Calculated properties

With PBEsol, we obtain for PdCo₂CrN in No. 123 (+0.8% axial strain in the [001] direction) a reflectance at 589 nm of 60.60 %, an index of refraction at 589 nm of 3.003, an absorption index k at 589 nm of 3.803, an index of refraction at 193 nm of 1.385 and an absorption index k at 193 nm of 2.173.